Task: estimate the r²SCAN+rVV10 result for amorphous silicon aluminum magnesium oxide (Al/(Si+Al+Mg) = 0.37, Mg/(Si+Al+Mg) = 0.13) (remark: a learned potential made the glass).
Answer: cv (harmonic, 100 K) 0.263 kJ/(kg K), cv (harmonic, 150 K) 0.427 kJ/(kg K), cv (harmonic, 200 K) 0.565 kJ/(kg K), cv (harmonic, 250 K) 0.679 kJ/(kg K), cv (harmonic, 300 K) 0.772 kJ/(kg K) and cv (harmonic, 400 K) 0.909 kJ/(kg K)

Task: estimate the r²SCAN+rVV10 result for amorphous aluminum silicon lanthanum oxide (Si/(Al+Si+La) = 0.22, La/(Al+Si+La) = 0.19) (remark: a learned potential made the glass).
Answer: cv (harmonic, 100 K) 0.214 kJ/(kg K), cv (harmonic, 150 K) 0.334 kJ/(kg K), cv (harmonic, 200 K) 0.434 kJ/(kg K), cv (harmonic, 250 K) 0.516 kJ/(kg K), cv (harmonic, 300 K) 0.581 kJ/(kg K) and cv (harmonic, 400 K) 0.674 kJ/(kg K)

Task: estimate the r²SCAN+rVV10 result for amorphous Ta80Bi20 oxide (remark: a learned potential made the glass).
Answer: cv (harmonic, 100 K) 0.128 kJ/(kg K), cv (harmonic, 150 K) 0.182 kJ/(kg K), cv (harmonic, 200 K) 0.223 kJ/(kg K), cv (harmonic, 250 K) 0.254 kJ/(kg K), cv (harmonic, 300 K) 0.278 kJ/(kg K) and cv (harmonic, 400 K) 0.309 kJ/(kg K)

Task: estimate the r2SCAN result for amorphous Co₃Y (remark: a learned potential made the glass).
Answer: cv (harmonic, 100 K) 0.240 kJ/(kg K), cv (harmonic, 150 K) 0.301 kJ/(kg K), cv (harmonic, 200 K) 0.330 kJ/(kg K), cv (harmonic, 250 K) 0.345 kJ/(kg K), cv (harmonic, 300 K) 0.354 kJ/(kg K) and cv (harmonic, 400 K) 0.363 kJ/(kg K)

Q: What does r²SCAN+rVV10 give for amorphous S-Ge (36 at.% Ge, balance S) (remark: a learned potential made the glass)?
A: The cv (harmonic, 500 K) is 0.510 kJ/(kg K) and the cv (harmonic, 600 K) is 0.518 kJ/(kg K).

Q: What does r²SCAN+rVV10 give for amorphous S-Sb (32 at.% Sb, balance S) (remark: a learned potential made the glass)?
A: The cv (harmonic, 500 K) is 0.397 kJ/(kg K) and the cv (harmonic, 600 K) is 0.401 kJ/(kg K).

Task: estimate the r²SCAN+rVV10 result for amorphous Ge-Te-Se (39 at.% Te and 16 at.% Se, balance Ge) (remark: a learned potential made the glass).
Answer: cv (harmonic, 100 K) 0.199 kJ/(kg K), cv (harmonic, 150 K) 0.229 kJ/(kg K), cv (harmonic, 200 K) 0.242 kJ/(kg K), cv (harmonic, 250 K) 0.249 kJ/(kg K), cv (harmonic, 300 K) 0.253 kJ/(kg K) and cv (harmonic, 400 K) 0.257 kJ/(kg K)

Q: What does r²SCAN+rVV10 give for amorphous zirconium tantalum oxide (Ta/(Zr+Ta) = 0.43) (remark: a learned potential made the glass)?
A: The cv (harmonic, 100 K) is 0.146 kJ/(kg K), the cv (harmonic, 150 K) is 0.223 kJ/(kg K), the cv (harmonic, 200 K) is 0.283 kJ/(kg K), the cv (harmonic, 250 K) is 0.329 kJ/(kg K), the cv (harmonic, 300 K) is 0.362 kJ/(kg K) and the cv (harmonic, 400 K) is 0.405 kJ/(kg K).

Task: estimate the r2SCAN result for amorphous Ni-W-Zr (17 at.% W and 16 at.% Zr, balance Ni) (remark: a learned potential made the glass; some cells are partly ordered).
Answer: cv (harmonic, 500 K) 0.286 kJ/(kg K) and cv (harmonic, 600 K) 0.288 kJ/(kg K)

Task: estimate the r²SCAN+rVV10 result for amorphous ITZO (Sn:In:Zn = 65:21:14) (remark: a learned potential made the glass).
Answer: cv (harmonic, 100 K) 0.163 kJ/(kg K), cv (harmonic, 150 K) 0.241 kJ/(kg K), cv (harmonic, 200 K) 0.301 kJ/(kg K), cv (harmonic, 250 K) 0.347 kJ/(kg K), cv (harmonic, 300 K) 0.380 kJ/(kg K) and cv (harmonic, 400 K) 0.421 kJ/(kg K)

Q: What does r²SCAN+rVV10 give for amorphous boron germanium zirconium silicon oxide (Ge/(B+Ge+Zr+Si) = 0.23, Zr/(B+Ge+Zr+Si) = 0.23, Si/(B+Ge+Zr+Si) = 0.22) (remark: a learned potential made the glass)?
A: The cv (harmonic, 100 K) is 0.238 kJ/(kg K), the cv (harmonic, 150 K) is 0.352 kJ/(kg K), the cv (harmonic, 200 K) is 0.445 kJ/(kg K), the cv (harmonic, 250 K) is 0.521 kJ/(kg K), the cv (harmonic, 300 K) is 0.584 kJ/(kg K) and the cv (harmonic, 400 K) is 0.678 kJ/(kg K).

Q: What does r²SCAN+rVV10 give for amorphous IZO (In:Zn = 78:22) (remark: a learned potential made the glass)?
A: The cv (harmonic, 500 K) is 0.433 kJ/(kg K) and the cv (harmonic, 600 K) is 0.444 kJ/(kg K).

Task: estimate the r²SCAN+rVV10 result for amorphous SiZrON (29.7 at.% Si, 9.9 at.% Zr, 23 at.% O and 37.5 at.% N) (remark: a learned potential made the glass).
Answer: cv (harmonic, 500 K) 0.759 kJ/(kg K) and cv (harmonic, 600 K) 0.807 kJ/(kg K)

Task: estimate the r²SCAN+rVV10 result for amorphous hafnium yttrium oxide (Hf₀.₉Y₀.₁O₁.₉₅) (remark: a learned potential made the glass).
Answer: cv (harmonic, 100 K) 0.118 kJ/(kg K), cv (harmonic, 150 K) 0.176 kJ/(kg K), cv (harmonic, 200 K) 0.221 kJ/(kg K), cv (harmonic, 250 K) 0.255 kJ/(kg K), cv (harmonic, 300 K) 0.279 kJ/(kg K) and cv (harmonic, 400 K) 0.311 kJ/(kg K)

Task: estimate the r²SCAN+rVV10 result for amorphous indium tin aluminum oxide (In₀.₈₅Sn₀.₀₈Al₀.₀₇O₁.₅₄) (remark: a learned potential made the glass).
Answer: cv (harmonic, 500 K) 0.430 kJ/(kg K) and cv (harmonic, 600 K) 0.442 kJ/(kg K)

Task: estimate the r²SCAN+rVV10 result for amorphous silicon phosphorus zirconium oxide (P/(Si+P+Zr) = 0.2, Zr/(Si+P+Zr) = 0.13) (remark: a learned potential made the glass).
Answer: cv (harmonic, 500 K) 0.867 kJ/(kg K) and cv (harmonic, 600 K) 0.923 kJ/(kg K)

Task: estimate the r2SCAN result for amorphous Fe-Cr-B (35 at.% Cr and 15 at.% B, balance Fe) (remark: a learned potential made the glass).
Answer: cv (harmonic, 100 K) 0.245 kJ/(kg K), cv (harmonic, 150 K) 0.344 kJ/(kg K), cv (harmonic, 200 K) 0.400 kJ/(kg K), cv (harmonic, 250 K) 0.434 kJ/(kg K), cv (harmonic, 300 K) 0.456 kJ/(kg K) and cv (harmonic, 400 K) 0.482 kJ/(kg K)

Q: What does r²SCAN+rVV10 give for amorphous HfAlZrON (29.7 at.% Hf, 5.8 at.% Al, 3.1 at.% Zr, 35.6 at.% O and 25.8 at.% N) (remark: a learned potential made the glass)?
A: The cv (harmonic, 500 K) is 0.330 kJ/(kg K) and the cv (harmonic, 600 K) is 0.342 kJ/(kg K).

Q: What does r²SCAN+rVV10 give for amorphous Ge-Se-Sb (35 at.% Se and 23 at.% Sb, balance Ge) (remark: a learned potential made the glass)?
A: The cv (harmonic, 100 K) is 0.205 kJ/(kg K), the cv (harmonic, 150 K) is 0.244 kJ/(kg K), the cv (harmonic, 200 K) is 0.261 kJ/(kg K), the cv (harmonic, 250 K) is 0.271 kJ/(kg K), the cv (harmonic, 300 K) is 0.276 kJ/(kg K) and the cv (harmonic, 400 K) is 0.282 kJ/(kg K).

Q: What does r²SCAN+rVV10 give for amorphous HfSrYON (20.7 at.% Hf, 15.5 at.% Sr, 3.6 at.% Y, 56 at.% O and 4.2 at.% N) (remark: a learned potential made the glass)?
A: The cv (harmonic, 100 K) is 0.150 kJ/(kg K), the cv (harmonic, 150 K) is 0.213 kJ/(kg K), the cv (harmonic, 200 K) is 0.259 kJ/(kg K), the cv (harmonic, 250 K) is 0.292 kJ/(kg K), the cv (harmonic, 300 K) is 0.315 kJ/(kg K) and the cv (harmonic, 400 K) is 0.344 kJ/(kg K).

Task: estimate the r²SCAN+rVV10 result for amorphous aluminum zinc sodium silicon oxide (Zn/(Al+Zn+Na+Si) = 0.19, Na/(Al+Zn+Na+Si) = 0.14, Si/(Al+Zn+Na+Si) = 0.1) (remark: a learned potential made the glass).
Answer: cv (harmonic, 100 K) 0.270 kJ/(kg K), cv (harmonic, 150 K) 0.419 kJ/(kg K), cv (harmonic, 200 K) 0.541 kJ/(kg K), cv (harmonic, 250 K) 0.640 kJ/(kg K), cv (harmonic, 300 K) 0.717 kJ/(kg K) and cv (harmonic, 400 K) 0.825 kJ/(kg K)

Task: estimate the r²SCAN+rVV10 result for amorphous Ti72Nb28 oxide (remark: a learned potential made the glass).
Answer: cv (harmonic, 500 K) 0.726 kJ/(kg K) and cv (harmonic, 600 K) 0.753 kJ/(kg K)

Q: What does r²SCAN+rVV10 give for amorphous bismuth lead oxide (Pb/(Bi+Pb) = 0.32) (remark: a learned potential made the glass; the cells have voids)?
A: The cv (harmonic, 500 K) is 0.239 kJ/(kg K) and the cv (harmonic, 600 K) is 0.243 kJ/(kg K).

Task: estimate the r²SCAN+rVV10 result for amorphous HfSiON (24.3 at.% Hf, 11.4 at.% Si, 50.2 at.% O and 14.1 at.% N) (remark: a learned potential made the glass).
Answer: cv (harmonic, 500 K) 0.377 kJ/(kg K) and cv (harmonic, 600 K) 0.394 kJ/(kg K)

Task: estimate the r²SCAN+rVV10 result for amorphous zirconium lanthanum yttrium oxide (La/(Zr+La+Y) = 0.28, Y/(Zr+La+Y) = 0.25) (remark: a learned potential made the glass).
Answer: cv (harmonic, 500 K) 0.473 kJ/(kg K) and cv (harmonic, 600 K) 0.486 kJ/(kg K)

Q: What does r²SCAN+rVV10 give for amorphous Pb50Te50 oxide (remark: a learned potential made the glass)?
A: The cv (harmonic, 500 K) is 0.301 kJ/(kg K) and the cv (harmonic, 600 K) is 0.308 kJ/(kg K).

Task: estimate the r²SCAN+rVV10 result for amorphous Te-As-Se (30 at.% As and 14 at.% Se, balance Te) (remark: a learned potential made the glass).
Answer: cv (harmonic, 500 K) 0.235 kJ/(kg K) and cv (harmonic, 600 K) 0.236 kJ/(kg K)

Task: estimate the r²SCAN+rVV10 result for amorphous hafnium zirconium aluminum lanthanum oxide (Zr/(Hf+Zr+Al+La) = 0.26, Al/(Hf+Zr+Al+La) = 0.15, La/(Hf+Zr+Al+La) = 0.05) (remark: a learned potential made the glass).
Answer: cv (harmonic, 100 K) 0.135 kJ/(kg K), cv (harmonic, 150 K) 0.205 kJ/(kg K), cv (harmonic, 200 K) 0.262 kJ/(kg K), cv (harmonic, 250 K) 0.304 kJ/(kg K), cv (harmonic, 300 K) 0.336 kJ/(kg K) and cv (harmonic, 400 K) 0.376 kJ/(kg K)

Task: estimate the r²SCAN+rVV10 result for amorphous Hf₂Si₂N₂O₅ (remark: a learned potential made the glass).
Answer: cv (harmonic, 500 K) 0.439 kJ/(kg K) and cv (harmonic, 600 K) 0.461 kJ/(kg K)

Task: estimate the r²SCAN+rVV10 result for amorphous Te-Sb (28 at.% Sb, balance Te) (remark: a learned potential made the glass).
Answer: cv (harmonic, 500 K) 0.196 kJ/(kg K) and cv (harmonic, 600 K) 0.197 kJ/(kg K)

Q: What does r²SCAN+rVV10 give for amorphous hafnium lanthanum aluminum barium oxide (La/(Hf+La+Al+Ba) = 0.31, Al/(Hf+La+Al+Ba) = 0.25, Ba/(Hf+La+Al+Ba) = 0.07) (remark: a learned potential made the glass)?
A: The cv (harmonic, 100 K) is 0.149 kJ/(kg K), the cv (harmonic, 150 K) is 0.216 kJ/(kg K), the cv (harmonic, 200 K) is 0.267 kJ/(kg K), the cv (harmonic, 250 K) is 0.306 kJ/(kg K), the cv (harmonic, 300 K) is 0.334 kJ/(kg K) and the cv (harmonic, 400 K) is 0.370 kJ/(kg K).

Task: estimate the r²SCAN+rVV10 result for amorphous niobium titanium silicon tellurium oxide (Ti/(Nb+Ti+Si+Te) = 0.2, Te/(Nb+Ti+Si+Te) = 0.11, Si/(Nb+Ti+Si+Te) = 0.07) (remark: a learned potential made the glass).
Answer: cv (harmonic, 100 K) 0.206 kJ/(kg K), cv (harmonic, 150 K) 0.311 kJ/(kg K), cv (harmonic, 200 K) 0.393 kJ/(kg K), cv (harmonic, 250 K) 0.455 kJ/(kg K), cv (harmonic, 300 K) 0.501 kJ/(kg K) and cv (harmonic, 400 K) 0.563 kJ/(kg K)